First-principles data

β-Si3N4(0001) with 6.0 F and 6.0 NH per nm², C atom (in C4H10Al; bonded to 3 H and C; one of 2 alike) of reacted AlEt3 (split into C4H10AlF (with F from the slab, on F) and C2H5 (on Si)), coverage 0.67 per nm² / PBEsol ΔSCF on r2SCAN+rVV10 geometries (remark: not checked against measurements; other products may be lower) / core-level C 1s binding-energy shift (relative to C bonded to 3 H and C in gaseous AlEt3) -0.53 eV
amorphous HfO2 with 6.7 F per nm², C atom (bonded to 3 H and C; 0.6 Å above the adsorbate-free surface's top heavy atom; one of 2 alike) of intact adsorbed AlEt3, coverage 0.84 per nm² / HSE06 ΔSCF on r2SCAN+rVV10 geometries (remark: not checked against measurements; one small patch, and a learned potential made the glass; the surface is metastable, as it has a lower form) / core-level C 1s binding-energy shift (relative to C bonded to 3 H and C in gaseous AlEt3) -0.47 eV
bare Ir(111), C atom (in C2CoNO3; bonded to O and Co, and to Ir of the surface) of reacted Co(CO)3(NO) (split into C2CoNO3 (on Ir) and CO (on Ir)), coverage 0.98 per nm² / PBEsol ΔSCF on r2SCAN+rVV10 geometries (remark: not checked against measurements; other products may be lower) / core-level C 1s binding-energy shift (relative to C bonded to O and Co in gaseous Co(CO)3(NO), after adding the adsorbate-free surface's work function) -2.54 eV
adsorbate-free Mo(110), C atom (bonded to 3 H and C; one of 2 alike) of intact adsorbed SiMe3(NEt2), surface coverage 0.89 nm⁻² / RPBE ΔSCF on r2SCAN+rVV10 geometries (remark: not checked against measurements; the hole is probably overscreened in this small cell; a charge-transfer final state, so the main line may lie higher) / core-level C 1s binding-energy shift (relative to C bonded to 3 H and C in gaseous SiMe3(NEt2), after adding the adsorbate-free surface's work function) -0.19 eV
Ru(0001), with a full layer of H in fcc hollows, C atom (in C12H31MoN4, which has no bond to the surface; bonded to N and 3 C; one of 2 alike) of reacted Mo(NtBu)2(NMe2)2 (turned into C12H31MoN4 (with H from the slab, with no bond to the surface)), coverage 0.63 per nm² / RPBE ΔSCF on r2SCAN+rVV10 geometries (remark: not checked against measurements; other products may be lower; the hole is probably overscreened in this small cell; a charge-transfer final state, so the main line may lie higher) / core-level C 1s binding-energy shift (relative to C bonded to N and 3 C in gaseous Mo(NtBu)2(NMe2)2, after adding the adsorbate-free surface's work function) 0.66 eV
4H-SiC(0001), with one H on each top Si atom, C atom (in C6H18HfN3; bonded to 3 H and N; one of 6 alike) of the adsorbed product of the step Si-H* + Hf(NMe2)4 → Si-Hf(NMe2)3* + HNMe2, coverage 1.02 per nm² / r2SCAN ΔSCF on r2SCAN+rVV10 geometries (remark: not checked against measurements; the product may have lower forms) / core-level C 1s binding-energy shift (relative to C bonded to 3 H and N in gaseous Hf(NMe2)4, a mean over 8 such atoms) 0.04 eV / initial-state part of the C 1s shift (relative to C bonded to 3 H and N in gaseous Hf(NMe2)4, a mean over 8 such atoms) 1.09 eV / final-state (screening) part of the C 1s shift (relative to C bonded to 3 H and N in gaseous Hf(NMe2)4, a mean over 8 such atoms) -1.05 eV
amorphous SiO2 with a surface OH density of 4.1 nm⁻², C atom (in C2H7NSi; bonded to 3 H and N; one of 2 alike) of the adsorbed product of the step O-H* + O-SiH(NMe2)2* → (O)2SiH(NMe2)* + HNMe2 (earlier: SiH(NMe2)3 binds at O-H and loses NMe2 as HNMe2), surface coverage 0.69 nm⁻² / r2SCAN ΔSCF on r2SCAN+rVV10 geometries (remark: not checked against measurements; one small patch, and a learned potential made the glass; the surface is metastable, as it has a lower form; the product may have lower forms) / core-level C 1s binding-energy shift (relative to C bonded to 3 H and N in gaseous SiH(NMe2)3) 0.30 eV